Computed values

Calculations on Si migration along the Si⁰-Si³⁺-O path at the Si(110)/SiO2 interface (model A, entry 7, Si-Si bond length 2.34 Å, Si-O-Si bond angle 131°) with HSE06 (CP2K, on a learned potential's structure, auxiliary basis: admm-tz2p, mesh: 2, mesh basis: TZV2P) yield an energy change in the hop of -0.140 eV.
Calculations on Se migration along Si⁴⁺–O–Al (Al substituting for Si⁴⁺) in amorphous SiO2 under -2.1% strain in charge state -1 (model B, across site 1, Si–O–Si angle 114°) with r²SCAN (CP2K, relaxed, arrangements: 3) yield an energy change in the hop of -0.580 eV.
Calculations on germanium diffusing via Si⁰–Si³⁺–O at the SiO2/Si(001) interface strained by +3.2% (model A, entry 1: d(Si–Si) = 2.39 Å, ∠Si–O–Si = 118°) with hybrid DFT (HSE06) yield an energy change in the hop of 1.74 eV.
Calculations on the As hop at the -1.2%-strained Si(110)-SiO2 interface (model A, entry 29, path Si1+ → Si1+ → O, Si-Si = 2.38 Å, Si-O-Si = 143 deg) with r²SCAN (VASP, relaxed, arrangements: 3, force limit: 0.015) yield an energy change in the hop of 0.780 eV.